Simulation summary

With r²SCAN+rVV10, we obtain for a free-standing (001) film of 6 cation layers cut from tetragonal (P42/nmc) ZrO2 (indexed on a 3.6 × 3.6 × 5.2 Å cell, bare) (remark: this method missed its lab check) a cation interlayer relaxation Δd_1,2 vs. bulk (counted from the surface inward, top and bottom averaged) of 1.7 %, a cation interlayer relaxation Δd_2,3 vs. bulk (counted from the surface inward, top and bottom averaged) of 0.9 % and a cation interlayer relaxation Δd_3,4 vs. bulk (counted from the surface inward, top and bottom averaged) of 0.6 %.
With r²SCAN+rVV10, we obtain for an unsupported (001) nanosheet comprising 6 cationic layers of t-HfO$_2$ (P42/nmc) (orientation given for a 3.6 × 3.6 × 5.2 Å bulk cell, each surface carrying 3 adsorbed H$_2$O per 25 Å²) (remark: not checked against measurements; the film left that phase as it relaxed, and what it became depends on the search; some molecules are loosely bound and turn easily; sensitive to the arrangement of H) a cation interlayer relaxation Δd_1,2 vs. bulk (counted from the higher-E$_{vac}$ surface) of 3.5 %, a cation interlayer relaxation Δd_2,3 vs. bulk (counted from the higher-E$_{vac}$ surface) of 2.9 %, a cation interlayer relaxation Δd_3,4 vs. bulk (counted from the higher-E$_{vac}$ surface) of 2.9 %, a cation interlayer relaxation Δd_4,5 vs. bulk (counted from the higher-E$_{vac}$ surface) of 2.9 % and a cation interlayer relaxation Δd_5,6 vs. bulk (counted from the higher-E$_{vac}$ surface) of 3.4 %.
With r²SCAN+rVV10, we obtain for a substrate-free Hf$_{0.5}$Zr$_{0.5}$O$_2$ film 8 cation layers thick, cut parallel to the (011) plane of the monoclinic P21/c crystal (Hf planes alternating with Zr planes, no capping or adsorbates) (remark: this method missed its lab check) a cation interlayer relaxation Δd_1,2 vs. bulk (counted from the surface inward, top and bottom averaged) of -17.5 %, a cation interlayer relaxation Δd_2,3 vs. bulk (counted from the surface inward, top and bottom averaged) of 6.1 %, a cation interlayer relaxation Δd_3,4 vs. bulk (counted from the surface inward, top and bottom averaged) of -3.5 % and a cation interlayer relaxation Δd_4,5 vs. bulk (counted from the surface inward, top and bottom averaged) of 1.7 %.
Calculations on a suspended 6-cation-layer-thick TiO$_2$ membrane cut parallel to the (112) plane of anatase (I41/amd) (4 H$_2$O(ads) per side per cell, cell area 29 Å²) with r²SCAN+rVV10 (remark: not checked against measurements) yield a cation interlayer relaxation Δd_1,2 vs. bulk (counted from the surface inward, top and bottom averaged) of -0.6 %, a cation interlayer relaxation Δd_2,3 vs. bulk (counted from the surface inward, top and bottom averaged) of 0.3 % and a cation interlayer relaxation Δd_3,4 vs. bulk (counted from the surface inward, top and bottom averaged) of -0.1 %.